Calculated properties

## Sr7GeN6 in Pbcn, Al substituting for Ge, in equilibrium with the competing phases the host would decompose into
r²SCAN with HSE06 band edges results
E_form (EF at midgap): 0.93 eV

## RuGa3 in P42/mnm, (001) surface, ending in half a plane of Ga over RuGa, from the bulk band edges
HSE06 results
electron affinity: 3.67 eV

## C7H8CuIN2O (001) in P-1, H-terminated, with H (out of CH), a half-occupied layer of C, C (out of CH), 2 H, C and H beneath
r²SCAN+rVV10 results
directionally averaged tensile surface stress: 0.1 N/m

## Sr3B2S6 in C2/c, S on B's site
r²SCAN with HSE06 band edges results
zero-phonon line for electron capture in charge state 0: 1.94 eV
reorganization energy for electron capture by the q = 0 defect: 0.82 eV
mean energy of the phonons coupled to electron capture by a center of charge 0: 25 meV
lower bound on the HR factor for electron capture at charge 0: 32.5
classical barrier height Eb for radiationless electron capture at defect charge 0: 0.39 eV
peak emission energy Eem for electron capture at charge 0 (if radiative): 1.13 eV

## Ag2CdSnSeS3 in Cm, Al substituting for Sn
r²SCAN+rVV10 with HSE06 band edges results
(0/−1) acceptor level above the valence band: 0.06 eV
(0/−1) acceptor level below the conduction band: 1.06 eV

## SrPt2Al (0001) in R-3m, terminated by a half-occupied layer of Al, with Sr beneath
r2SCAN results
outward shift δz of outer Al atoms with respect to mid-slab: -0.35 Å

## Ba2CoAuN in P4/mmm, (110) surface, ending in half a plane of Ba over CoAuN
r2SCAN results
WF: 2.24 eV

## C20H44Li2N4 (10-1) in P-1, terminated by H (out of C2H3), with H, H, CH, H, H, C2H2 (out of C2H3) and H beneath, from the bulk band edges
HSE06 results
ionization potential (IP): 4.18 eV